{"compound": "LaAlSi", "space_group": "I41md", "method": "r²SCAN", "magnetic moment [μB per atom]": 0.00}
{"compound": "cubic Li6NiCl8", "space_group": "#225", "method": "r2SCAN+U", "shear modulus [GPa]": 20.7, "Young's modulus [GPa]": 51}